Relaxed structures from a DFT study of interstitial H in amorphous In-Al oxide (In:Al = 2:1)

They can include metastable forms and reference structures, such as a clean host or a free molecule. Learned potentials proposed many of the starting structures, and made any amorphous part.

A periodic cell (Al20HIn40O90, charge +1), relaxed in r2SCAN:
151
Lattice="12.325 0 0 0 12.325 0 0 0 12.325" pbc="T T T"
O 9.839 7.584 0.086
O 1.804 11.477 0.067
O 10.463 2.364 0.278
O 3.111 2.924 0.267
In 4.88 5.307 0.339
O 4.202 9.43 0.272
O 11.794 9.769 0.294
O 8.764 12.277 0.393
In 1.794 4.675 0.521
Al 5.752 8.547 0.479
O 12.305 5.725 0.67
In 2.496 8.317 0.682
H 9.26 11.538 0.843
Al 9.635 3.86 0.879
In 4.779 2.025 1.079
O 7.995 3.029 1.094
O 3.147 6.354 1.188
O 6.769 9.945 1.168
O 3.944 12.284 1.235
Al 11.37 1.194 1.285
O 0.685 1.859 1.437
O 8.769 5.443 1.498
Al 9.381 7.062 1.728
O 9.592 9.984 1.69
Al 11.28 10.154 2.014
O 11.753 11.854 1.961
In 8.168 1.202 2.232
O 5.304 4.392 2.217
In 2.273 11.422 2.18
In 5.671 11.475 2.18
O 10.736 4.043 2.321
O 5.405 7.823 2.257
O 2.091 9.365 2.38
O 6.056 1.249 2.47
Al 11.911 5.38 2.51
O 8.108 7.945 2.513
Al 8.048 9.774 2.505
O 1.271 4.511 2.606
In 7.34 4.509 2.593
O 10.842 6.887 2.713
O 10.183 1.371 2.767
O 3.558 2.361 3.017
O 7.703 11.581 2.998
In 1.477 2.448 3.278
In 3.752 7.048 3.251
O 12.055 9.683 3.523
Al 4.332 3.865 3.587
Al 6.634 7.721 3.605
O 1.542 0.198 3.723
O 1.719 7.12 3.664
O 8.046 2.906 3.881
O 4.419 11.388 3.866
In 11.472 0.045 4.029
O 6.954 9.457 4.033
O 3.46 5.215 4.138
O 7.008 5.987 4.098
Al 1.223 8.786 4.06
In 10.231 3.173 4.151
O 12.071 2.057 4.418
O 12.112 5.326 4.395
In 4.53 1.079 4.522
Al 1.62 5.385 4.459
O 9.877 11.161 4.634
O 5.25 3.117 4.845
In 10.801 6.921 4.854
O 5.122 7.736 4.907
O 2.51 9.68 5.022
In 7.875 11.101 5.136
Al 6.887 2.643 5.213
O 1.877 3.503 5.232
O 9.473 5.178 5.247
In 4.73 9.801 5.27
O 6.522 0.929 5.455
Al 7.752 5.47 5.603
O 0.152 8.267 5.584
In 1.979 11.593 5.602
O 9.504 8.383 5.663
In 11.039 9.855 5.765
O 12.242 11.71 5.969
O 3.123 0.965 6.071
O 2.078 6.048 6.135
O 10.306 2.515 6.237
O 7.329 3.916 6.313
In 0.402 2.315 6.374
O 6.176 10.829 6.406
In 3.017 4.338 6.822
O 7.348 6.596 6.874
In 5.265 7.064 6.977
Al 6.473 0.172 7.136
In 10.408 4.556 7.094
O 8.355 12.028 7.056
O 10.926 6.6 7.222
O 0.057 4.101 7.34
In 0.706 7.036 7.275
O 4.307 9.067 7.306
O 4.84 5.074 7.414
In 9.068 7.657 7.627
In 9.142 1.639 7.739
O 2.139 11.248 7.738
O 7.081 1.75 7.941
O 10.86 10.123 7.882
O 0.744 1.231 8.101
O 5.017 0.107 8.232
In 3.03 0.928 8.251
In 6.456 3.857 8.257
Al 2.966 9.801 8.254
In 12.23 11.681 8.277
O 7.786 9.072 8.402
O 2.552 3.157 8.483
O 9.107 3.73 8.477
O 1.641 8.623 8.497
In 9.056 10.784 8.746
In 5.851 9.797 8.929
O 1.548 5.994 8.962
O 10.195 0.43 9.141
O 5.157 7.345 9.158
In 0.613 4.134 9.285
O 5.116 2.706 9.366
O 8.885 6.633 9.54
O 7.187 11.44 9.542
O 3.89 10.154 9.723
Al 9.144 4.86 9.847
O 11.034 4.976 9.845
In 3.197 6.89 9.828
In 6.172 0.995 9.889
Al 0.72 8.85 10.01
O 7.181 4.715 10.07
O 0.448 10.599 10.116
In 6.979 7.038 10.3
In 3.513 3.238 10.447
O 11.488 8.177 10.432
O 2.997 0.931 10.476
O 7.9 1.946 10.747
O 9.43 10.258 10.874
O 6.493 9.041 11.041
In 9.803 1.117 11.088
O 1.182 3.43 11.098
O 3.45 5.25 11.095
O 1.901 8.061 11.083
In 11.187 6.311 11.361
O 9.118 4.361 11.545
In 3.828 11.323 11.5
Al 7.462 3.472 11.553
Al 10.433 9.059 11.638
In 7.471 10.841 11.59
O 5.757 12.242 11.693
O 11.797 0.41 11.78
Al 0.201 11.141 11.768
In 1.496 1.467 11.893
O 5.73 3.432 12.044
O 6.098 6.857 12.202

A periodic cell (Al20HIn40O90, charge +1), relaxed in HSE06:
151
Lattice="12.325 0 0 0 12.325 0 0 0 12.325" pbc="T T T"
O 9.855 7.597 0.094
O 1.808 11.494 0.065
O 4.209 9.415 0.243
O 10.454 2.356 0.283
O 3.111 2.919 0.268
In 4.874 5.289 0.346
O 11.784 9.798 0.285
O 8.756 12.267 0.387
Al 5.757 8.544 0.481
In 1.792 4.654 0.55
O 12.315 5.711 0.69
In 2.532 8.293 0.682
H 9.251 11.534 0.834
Al 9.622 3.853 0.883
In 4.769 2.022 1.086
O 7.999 3.024 1.113
O 3.146 6.331 1.19
O 6.757 9.959 1.164
O 3.96 12.267 1.232
Al 11.367 1.202 1.294
O 0.681 1.871 1.438
O 8.762 5.442 1.488
Al 9.376 7.058 1.726
O 9.588 9.993 1.689
Al 11.276 10.165 2.005
O 11.735 11.867 1.968
In 8.166 1.199 2.221
O 5.305 4.417 2.24
In 2.291 11.411 2.167
In 5.68 11.482 2.192
O 10.718 4.035 2.334
O 5.392 7.833 2.264
O 2.084 9.367 2.344
O 6.064 1.246 2.443
Al 11.898 5.367 2.52
O 8.094 7.95 2.48
Al 8.046 9.778 2.498
O 1.263 4.491 2.621
In 7.34 4.513 2.593
O 10.825 6.871 2.72
O 10.168 1.367 2.777
O 3.56 2.359 3.026
O 7.703 11.586 2.999
In 1.477 2.43 3.291
In 3.766 7.03 3.264
O 12.057 9.676 3.499
Al 4.33 3.863 3.592
Al 6.638 7.73 3.597
O 1.556 0.187 3.696
O 1.741 7.126 3.656
O 8.039 2.932 3.893
O 4.446 11.397 3.873
In 11.466 0.029 4.029
Al 1.228 8.789 4.038
O 6.985 9.453 4.03
In 10.217 3.141 4.148
O 3.451 5.209 4.141
O 7.027 6.001 4.09
O 12.07 2.032 4.427
O 12.112 5.336 4.392
In 4.538 1.082 4.539
Al 1.615 5.382 4.451
O 9.875 11.158 4.652
O 5.247 3.119 4.845
In 10.806 6.917 4.853
O 5.128 7.746 4.907
O 2.525 9.686 4.99
In 7.872 11.118 5.131
Al 6.884 2.669 5.223
O 1.867 3.498 5.249
O 9.473 5.191 5.267
In 4.734 9.804 5.272
O 6.523 0.959 5.455
Al 7.753 5.482 5.602
O 0.154 8.274 5.571
In 1.982 11.584 5.577
O 9.534 8.363 5.681
In 11.037 9.847 5.763
O 12.258 11.668 5.935
O 3.118 0.939 6.052
O 2.042 6.045 6.125
O 10.286 2.525 6.226
O 7.308 3.942 6.331
In 0.395 2.323 6.373
O 6.168 10.864 6.365
In 2.971 4.364 6.851
O 7.341 6.615 6.861
In 5.273 7.064 6.974
Al 6.47 0.189 7.127
In 10.41 4.56 7.082
O 8.344 12.053 7.052
O 10.943 6.597 7.244
In 0.709 7.063 7.267
O 4.329 9.056 7.307
O 0.031 4.061 7.387
O 4.808 5.09 7.416
In 9.061 7.647 7.629
In 9.136 1.658 7.747
O 2.154 11.226 7.719
O 7.081 1.774 7.943
O 10.855 10.162 7.871
O 0.751 1.186 8.049
O 5.007 0.171 8.207
In 3.015 0.92 8.231
In 6.413 3.858 8.262
Al 2.99 9.794 8.253
In 12.265 11.647 8.251
O 7.806 9.098 8.359
O 2.548 3.141 8.477
O 9.169 3.731 8.496
O 1.651 8.625 8.506
In 9.048 10.81 8.733
O 1.592 5.984 8.918
In 5.876 9.736 8.977
O 10.158 0.451 9.154
O 5.163 7.34 9.168
In 0.6 4.178 9.312
O 5.131 2.728 9.429
O 8.857 6.628 9.534
O 7.163 11.421 9.53
O 3.917 10.167 9.711
In 3.209 6.866 9.837
In 6.166 0.989 9.873
Al 9.158 4.862 9.859
O 11.047 5.012 9.909
Al 0.744 8.854 10.027
O 7.181 4.704 10.057
O 0.468 10.601 10.116
In 6.966 6.984 10.326
In 3.482 3.225 10.44
O 2.965 0.938 10.467
O 11.511 8.188 10.454
O 7.882 1.925 10.761
O 9.413 10.254 10.862
O 6.525 9.012 11.046
In 9.79 1.121 11.096
O 1.194 3.443 11.098
O 3.468 5.234 11.089
O 1.922 8.044 11.086
In 11.213 6.344 11.404
Al 7.455 3.457 11.549
O 9.098 4.337 11.546
In 3.828 11.325 11.493
Al 10.43 9.078 11.636
In 7.462 10.839 11.579
O 5.745 12.223 11.656
O 11.804 0.423 11.776
Al 0.208 11.156 11.761
In 1.481 1.473 11.893
O 5.744 3.437 12.091
O 6.072 6.847 12.209

A periodic cell (Al20HIn40O90, charge -1), relaxed in r2SCAN:
151
Lattice="12.325 0 0 0 12.325 0 0 0 12.325" pbc="T T T"
O 9.831 7.577 0.009
O 1.764 11.5 0.009
O 4.219 9.35 0.172
O 8.702 0.067 0.322
O 10.488 2.395 0.26
O 3.115 2.894 0.284
O 11.769 9.766 0.282
In 4.854 5.317 0.351
In 1.773 4.714 0.528
Al 5.798 8.553 0.528
O 12.251 5.743 0.682
In 2.499 8.328 0.669
In 4.827 1.811 0.878
Al 9.637 3.864 0.86
O 7.992 3.041 1.042
O 3.098 6.36 1.162
O 6.704 10.026 1.209
Al 11.318 1.148 1.251
O 0.655 1.794 1.447
O 8.811 5.454 1.447
O 3.87 12.142 1.391
Al 9.34 7.123 1.664
O 9.603 9.726 1.845
O 11.768 11.816 1.945
Al 11.246 10.127 2.023
In 8.14 1.058 2.12
In 2.017 11.504 2.129
O 5.344 4.461 2.185
O 5.359 7.772 2.237
O 7.885 7.863 2.228
O 10.709 4.037 2.346
O 2.007 9.423 2.319
O 6.052 1.193 2.395
In 7.37 4.521 2.544
Al 11.847 5.41 2.522
Al 7.994 9.722 2.495
O 1.209 4.53 2.58
In 5.495 11.461 2.616
O 10.167 1.332 2.748
O 10.763 6.919 2.715
O 3.506 2.425 3.05
O 7.658 11.505 3.128
H 4.897 9.864 3.244
In 1.427 2.512 3.256
In 3.707 7.164 3.272
Al 4.309 3.949 3.487
O 12.043 9.723 3.545
O 1.662 7.163 3.584
Al 6.623 7.662 3.558
O 1.415 0.248 3.746
O 8.012 2.935 3.845
O 3.421 5.298 4.006
Al 1.193 8.812 4.032
In 11.515 0.097 4.051
In 10.173 3.102 4.129
O 7.045 5.979 4.081
O 7.271 9.226 4.112
Al 1.619 5.429 4.424
O 12.11 5.41 4.384
O 4.045 11.772 4.429
O 12.077 2.127 4.492
O 9.958 11.261 4.743
In 4.294 1.415 4.808
O 5.231 3.323 4.813
In 10.774 6.977 4.855
O 5.138 7.746 4.904
O 2.468 9.627 5.019
Al 6.845 2.73 5.162
O 1.918 3.656 5.219
O 9.472 5.238 5.249
In 4.672 9.837 5.244
In 8.001 10.874 5.211
O 6.348 1.093 5.485
Al 7.76 5.505 5.606
O 0.136 8.288 5.575
In 2.079 11.609 5.557
O 9.548 8.481 5.738
In 11.121 9.918 5.808
O 0.007 11.752 6.022
O 2.099 6.187 6.056
O 2.712 1.265 6.229
O 10.151 2.519 6.176
O 7.297 3.964 6.309
O 6.194 10.852 6.263
In 0.672 2.26 6.386
O 7.374 6.642 6.875
Al 6.431 0.186 7.032
In 2.912 4.523 6.952
In 10.452 4.518 7.013
In 5.308 7.144 6.979
O 8.288 12.02 7.083
O 10.952 6.591 7.22
In 0.714 7.091 7.249
O 0.084 4.032 7.305
O 4.334 9.106 7.317
O 4.802 5.182 7.484
In 9.105 1.657 7.734
In 9.096 7.688 7.654
O 2.189 11.281 7.72
O 7.056 1.758 7.93
O 10.844 10.175 7.911
O 4.987 0.125 8.138
In 6.43 3.875 8.239
In 2.986 0.946 8.344
O 0.671 1.285 8.268
Al 3.012 9.847 8.264
In 12.212 11.727 8.291
O 9.121 3.768 8.425
O 7.783 9.125 8.384
O 2.522 3.208 8.536
O 1.682 8.643 8.494
O 1.684 5.93 8.805
In 9.015 10.838 8.787
In 5.879 9.738 9.129
O 10.122 0.452 9.159
O 5.211 7.438 9.2
O 5.062 2.713 9.284
In 0.613 4.107 9.269
O 8.921 6.654 9.542
O 7.144 11.431 9.748
In 6.162 1.014 9.83
Al 9.161 4.864 9.799
O 11.061 4.981 9.796
In 3.237 6.896 9.808
O 3.898 10.214 9.759
O 7.184 4.763 10.035
Al 0.749 8.855 9.999
O 0.438 10.59 10.105
In 7.023 7.014 10.356
O 11.534 8.133 10.396
O 2.924 0.994 10.486
In 3.55 3.246 10.49
O 7.869 2.057 10.627
O 9.489 10.237 10.842
In 9.693 1.131 11.12
O 1.13 3.513 11.146
O 3.452 5.265 11.076
O 1.91 8.032 11.058
O 6.626 9.04 11.127
In 11.156 6.269 11.351
Al 7.449 3.511 11.535
O 9.14 4.389 11.504
Al 10.476 9.028 11.575
In 3.824 11.314 11.606
O 5.503 0.275 11.697
Al 0.152 11.15 11.743
O 11.76 0.419 11.762
In 7.63 10.849 11.772
In 1.415 1.526 11.858
O 5.705 3.464 11.986
O 6.076 6.852 12.196

A periodic cell (Al20HIn40O90, charge -1), relaxed in HSE06:
151
Lattice="12.325 0 0 0 12.325 0 0 0 12.325" pbc="T T T"
O 9.872 7.573 0.01
O 1.78 11.524 0.009
O 4.263 9.338 0.165
O 8.704 0.051 0.3
O 10.474 2.388 0.261
O 3.107 2.899 0.281
O 11.785 9.783 0.275
In 4.838 5.285 0.353
Al 5.836 8.533 0.549
In 1.76 4.682 0.562
O 12.25 5.715 0.708
In 2.571 8.296 0.683
In 4.814 1.798 0.844
Al 9.619 3.856 0.867
O 7.993 3.029 1.065
Al 11.309 1.145 1.248
O 3.092 6.319 1.166
O 6.721 10.04 1.193
O 0.633 1.821 1.439
O 8.799 5.453 1.439
O 3.888 12.104 1.399
Al 9.333 7.122 1.653
O 9.612 9.715 1.831
O 11.749 11.821 1.942
Al 11.253 10.127 2.009
In 8.134 1.044 2.081
In 2.05 11.472 2.127
O 5.335 4.493 2.216
O 7.857 7.871 2.164
O 6.054 1.179 2.346
O 5.341 7.789 2.254
O 2.02 9.405 2.294
O 10.679 4.026 2.368
In 7.362 4.53 2.543
Al 11.82 5.396 2.54
Al 8.006 9.725 2.483
O 1.192 4.512 2.605
In 5.513 11.464 2.613
O 10.145 1.316 2.746
O 10.734 6.906 2.727
O 3.489 2.424 3.066
O 7.668 11.506 3.115
In 1.409 2.493 3.264
In 3.728 7.133 3.309
H 4.976 9.868 3.266
Al 4.295 3.943 3.493
Al 6.631 7.679 3.547
O 12.057 9.715 3.52
O 1.694 7.163 3.604
O 1.415 0.231 3.712
O 7.985 2.983 3.867
In 11.526 0.066 4.04
O 3.41 5.282 4.048
Al 1.201 8.809 4.026
In 10.144 3.043 4.117
O 7.056 6.004 4.069
O 7.343 9.209 4.102
Al 1.597 5.429 4.432
O 12.098 5.428 4.385
O 4.038 11.776 4.412
O 12.066 2.087 4.514
In 4.3 1.409 4.8
O 5.197 3.329 4.838
O 9.967 11.255 4.758
In 10.767 6.979 4.864
O 5.145 7.762 4.907
O 2.48 9.636 4.996
Al 6.828 2.771 5.182
O 1.89 3.644 5.219
In 4.668 9.848 5.241
In 8.004 10.893 5.191
O 9.455 5.284 5.279
O 6.341 1.128 5.479
In 2.089 11.611 5.532
Al 7.746 5.537 5.607
O 0.139 8.292 5.572
O 9.576 8.472 5.769
In 11.121 9.909 5.816
O 0.036 11.697 5.99
O 2.054 6.149 6.088
O 2.721 1.26 6.212
O 10.069 2.542 6.151
O 6.192 10.891 6.197
O 7.256 4.013 6.329
In 0.679 2.267 6.394
In 2.963 4.495 6.875
O 7.36 6.684 6.865
Al 6.427 0.203 7.011
In 10.42 4.524 7.001
In 5.316 7.169 6.987
O 8.269 12.038 7.08
O 10.955 6.59 7.249
O 0.012 3.975 7.338
In 0.703 7.111 7.261
O 4.362 9.108 7.309
O 4.789 5.215 7.484
In 9.086 1.677 7.739
In 9.082 7.685 7.666
O 2.224 11.27 7.702
O 7.044 1.781 7.927
O 10.852 10.22 7.907
O 4.989 0.154 8.117
O 0.689 1.234 8.219
In 2.983 0.949 8.322
In 6.397 3.878 8.253
Al 3.057 9.85 8.266
In 12.293 11.673 8.257
O 9.138 3.772 8.441
O 7.802 9.17 8.36
O 2.497 3.253 8.482
O 1.715 8.663 8.496
In 9.02 10.874 8.776
O 1.602 6.011 8.877
O 10.064 0.484 9.174
O 5.21 7.44 9.216
In 5.924 9.701 9.199
O 5.043 2.726 9.305
In 0.609 4.173 9.26
O 8.881 6.646 9.538
In 6.147 1.009 9.813
Al 9.165 4.864 9.814
In 3.24 6.876 9.81
O 3.946 10.231 9.756
O 7.141 11.417 9.804
O 11.051 4.986 9.852
O 7.166 4.749 10.034
Al 0.805 8.851 10.016
O 0.47 10.584 10.109
O 2.844 1.059 10.439
In 6.997 6.949 10.384
O 11.597 8.12 10.417
In 3.489 3.242 10.459
O 7.833 2.041 10.644
O 9.53 10.205 10.814
O 3.484 5.252 11.05
In 9.669 1.151 11.118
O 1.143 3.543 11.128
O 1.977 8.056 11.072
O 6.688 8.984 11.146
In 11.202 6.274 11.377
Al 7.437 3.498 11.541
O 9.106 4.363 11.51
O 5.386 0.344 11.646
Al 10.522 9.017 11.565
In 3.829 11.286 11.622
Al 0.171 11.163 11.738
O 11.767 0.426 11.757
In 1.382 1.549 11.848
In 7.722 10.774 11.773
O 5.716 3.466 12.03
O 6.048 6.827 12.214

A periodic cell (Al20HIn40O90, charge +1), relaxed in r2SCAN:
151
Lattice="12.325 0 0 0 12.325 0 0 0 12.325" pbc="T T T"
O 9.812 7.613 0.101
O 3.115 2.89 0.229
O 8.676 0.03 0.29
O 10.486 2.379 0.278
In 4.888 5.309 0.325
O 4.207 9.453 0.276
O 11.672 9.766 0.294
In 1.797 4.689 0.5
Al 5.758 8.581 0.493
O 12.264 5.687 0.671
In 2.524 8.327 0.71
In 4.804 1.861 0.88
Al 9.658 3.862 0.886
O 8.015 3.044 1.064
Al 11.361 1.138 1.243
O 3.146 6.356 1.189
O 6.762 9.982 1.202
O 3.841 12.197 1.293
O 0.696 1.78 1.44
O 8.796 5.439 1.522
Al 9.36 7.075 1.744
O 11.91 11.783 1.952
In 8.18 1.095 2.067
Al 11.362 10.086 2.056
In 2.031 11.487 2.09
O 5.32 4.516 2.234
In 5.598 11.459 2.227
O 5.367 7.887 2.288
O 1.899 9.412 2.314
O 9.683 9.935 2.306
O 6.057 1.224 2.372
O 10.733 4.014 2.356
O 8.008 7.922 2.436
Al 11.896 5.367 2.519
O 1.269 4.516 2.58
In 7.352 4.479 2.585
Al 7.98 9.747 2.565
O 10.207 1.252 2.732
O 10.836 6.899 2.72
O 3.555 2.348 2.969
O 7.651 11.563 3.066
In 1.482 2.481 3.257
In 3.786 6.976 3.255
Al 4.345 3.841 3.518
Al 6.612 7.696 3.62
O 1.765 7.134 3.67
O 12.084 9.764 3.657
H 9.768 10.707 3.731
O 1.561 0.227 3.768
O 8.043 2.857 3.856
In 11.605 0.061 4.004
O 4.484 11.388 3.979
In 10.184 3.097 4.141
O 3.451 5.16 4.14
O 7.023 5.98 4.095
Al 1.249 8.788 4.079
O 6.981 9.406 4.114
O 12.065 2.083 4.409
O 12.137 5.352 4.388
In 4.473 1.092 4.504
Al 1.629 5.394 4.471
O 9.857 11.19 4.616
O 5.246 3.098 4.798
In 10.8 6.912 4.863
O 5.122 7.705 4.934
O 2.524 9.682 5.018
Al 6.878 2.617 5.183
O 1.869 3.492 5.23
O 9.473 5.168 5.238
In 7.742 11.154 5.166
In 4.713 9.765 5.315
O 6.487 0.909 5.462
Al 7.753 5.455 5.598
O 0.188 8.227 5.6
In 1.989 11.582 5.622
O 9.537 8.42 5.659
In 11.105 9.826 5.796
O 12.221 11.702 5.96
O 3.1 0.975 6.09
O 2.103 6.028 6.147
O 10.296 2.501 6.253
O 7.308 3.899 6.278
In 0.4 2.341 6.371
O 6.121 10.827 6.505
In 3.079 4.309 6.775
O 7.372 6.583 6.882
In 5.286 7.068 7.012
O 8.334 12.031 7.041
In 10.39 4.563 7.086
Al 6.419 0.202 7.162
O 10.914 6.611 7.21
O 0.041 4.131 7.321
In 0.713 6.995 7.287
O 4.278 9.044 7.328
O 4.865 5.079 7.42
In 9.066 7.685 7.624
In 9.121 1.659 7.765
O 2.11 11.241 7.75
O 7.064 1.76 7.93
O 10.822 10.145 7.87
O 0.708 1.236 8.095
O 4.989 0.151 8.273
In 2.993 0.934 8.256
In 6.504 3.889 8.264
Al 2.951 9.798 8.268
In 12.185 11.697 8.301
O 9.022 3.793 8.438
O 7.756 9.09 8.398
O 2.531 3.171 8.453
O 1.638 8.614 8.502
In 9.016 10.806 8.752
O 1.535 6.013 8.998
In 5.846 9.845 8.956
O 10.159 0.436 9.154
O 5.166 7.364 9.187
In 0.602 4.151 9.266
O 5.12 2.778 9.357
O 8.901 6.689 9.557
O 7.165 11.487 9.621
O 3.882 10.177 9.729
Al 9.122 4.898 9.831
O 11.01 4.973 9.788
In 3.202 6.903 9.842
In 6.163 1.064 9.902
Al 0.724 8.811 10.014
O 7.187 4.794 10.096
O 0.354 10.549 10.105
In 6.994 7.099 10.327
O 2.938 0.954 10.445
In 3.489 3.255 10.419
O 11.515 8.084 10.423
O 7.903 2.086 10.638
O 9.431 10.199 10.817
In 9.708 1.114 11.127
O 1.153 3.457 11.091
O 3.426 5.255 11.106
O 1.929 8.092 11.1
O 6.515 9.111 11.082
In 11.109 6.235 11.383
Al 10.44 8.997 11.532
In 3.789 11.332 11.508
Al 7.474 3.539 11.558
O 9.164 4.436 11.551
O 5.605 0.144 11.735
In 7.549 10.896 11.661
Al 0.117 11.122 11.744
O 11.749 0.402 11.779
In 1.444 1.486 11.848
O 5.747 3.463 12.049
O 6.072 6.897 12.207
O 1.746 11.459 12.294

A periodic cell (Al20HIn40O90, charge +1), relaxed in HSE06:
151
Lattice="12.325 0 0 0 12.325 0 0 0 12.325" pbc="T T T"
O 9.837 7.618 0.104
O 3.123 2.874 0.23
O 4.223 9.432 0.234
O 8.665 0.019 0.266
O 10.472 2.372 0.278
In 4.875 5.288 0.341
O 11.676 9.781 0.29
In 1.796 4.664 0.532
Al 5.767 8.57 0.501
O 12.276 5.674 0.698
In 2.566 8.304 0.709
In 4.823 1.827 0.821
Al 9.642 3.856 0.889
O 8.019 3.036 1.081
Al 11.356 1.144 1.243
O 3.14 6.332 1.195
O 6.754 9.999 1.194
O 3.858 12.151 1.301
O 0.683 1.801 1.441
O 8.785 5.439 1.51
Al 9.353 7.072 1.741
O 11.887 11.792 1.943
In 8.179 1.083 2.034
Al 11.353 10.095 2.045
In 2.06 11.457 2.092
In 5.61 11.467 2.249
O 6.069 1.217 2.32
O 5.318 4.537 2.259
O 5.348 7.896 2.292
O 1.923 9.395 2.293
O 9.678 9.926 2.297
O 10.711 4.008 2.367
O 7.988 7.927 2.396
Al 11.879 5.355 2.532
O 1.256 4.493 2.599
In 7.349 4.486 2.585
Al 7.979 9.749 2.558
O 10.189 1.246 2.733
O 10.814 6.884 2.729
O 3.547 2.336 2.997
O 7.656 11.567 3.064
In 1.482 2.462 3.271
In 3.794 6.958 3.272
Al 4.337 3.833 3.52
Al 6.61 7.707 3.609
O 12.094 9.757 3.625
O 1.556 0.202 3.744
O 1.78 7.135 3.67
H 9.765 10.695 3.735
O 8.035 2.905 3.877
In 11.616 0.038 3.99
O 4.503 11.403 3.991
In 10.171 3.047 4.123
O 3.438 5.15 4.143
O 7.033 6 4.087
Al 1.257 8.787 4.063
O 7.007 9.404 4.105
O 12.062 2.052 4.414
O 12.13 5.362 4.388
In 4.477 1.101 4.527
Al 1.618 5.39 4.464
O 9.859 11.175 4.612
O 5.242 3.105 4.801
In 10.8 6.914 4.865
O 5.119 7.722 4.931
O 2.534 9.69 4.996
Al 6.873 2.653 5.197
In 7.739 11.169 5.157
O 1.85 3.488 5.251
O 9.464 5.207 5.263
In 4.712 9.774 5.319
O 6.492 0.945 5.454
Al 7.746 5.482 5.598
O 0.188 8.241 5.59
In 1.988 11.575 5.609
O 9.564 8.411 5.681
In 11.108 9.824 5.797
O 12.234 11.667 5.928
O 3.091 0.952 6.078
O 2.061 6.025 6.14
O 10.267 2.512 6.228
O 7.281 3.938 6.301
In 0.384 2.345 6.37
O 6.113 10.864 6.451
In 3.03 4.337 6.802
O 7.356 6.616 6.871
In 5.287 7.078 7.009
O 8.317 12.053 7.04
Al 6.413 0.221 7.141
In 10.387 4.572 7.063
O 10.93 6.614 7.233
In 0.714 7.029 7.283
O 4.304 9.038 7.332
O 0.004 4.084 7.371
O 4.824 5.106 7.428
In 9.056 7.68 7.627
O 2.128 11.223 7.74
In 9.115 1.683 7.765
O 7.063 1.784 7.925
O 10.822 10.188 7.86
O 0.712 1.193 8.043
O 4.987 0.206 8.245
In 2.981 0.93 8.24
In 6.455 3.894 8.266
Al 2.984 9.798 8.272
In 12.222 11.667 8.288
O 7.778 9.134 8.353
O 2.518 3.166 8.453
O 9.084 3.792 8.451
O 1.658 8.622 8.511
In 9.01 10.84 8.736
O 1.573 6.012 8.959
In 5.879 9.774 9.035
O 10.121 0.459 9.16
O 5.175 7.367 9.203
In 0.595 4.194 9.291
O 5.12 2.797 9.4
O 8.874 6.685 9.548
O 3.917 10.2 9.723
O 7.146 11.462 9.666
Al 9.143 4.899 9.836
In 6.161 1.061 9.879
O 11.025 5.004 9.853
In 3.218 6.875 9.853
Al 0.761 8.815 10.031
O 7.189 4.781 10.072
O 0.375 10.549 10.115
O 2.88 0.966 10.423
In 3.457 3.24 10.413
In 6.98 7.023 10.358
O 11.557 8.08 10.444
O 7.887 2.073 10.646
O 9.456 10.18 10.793
In 9.696 1.125 11.125
O 1.161 3.474 11.099
O 3.437 5.237 11.106
O 1.964 8.079 11.101
O 6.569 9.063 11.096
In 11.141 6.254 11.429
Al 10.466 8.997 11.524
In 3.78 11.339 11.509
Al 7.472 3.53 11.552
O 9.139 4.418 11.551
O 5.517 0.229 11.698
In 7.611 10.838 11.661
Al 0.124 11.137 11.749
O 11.754 0.414 11.773
In 1.428 1.496 11.853
O 5.768 3.482 12.081
O 6.047 6.878 12.219
O 1.749 11.477 12.305
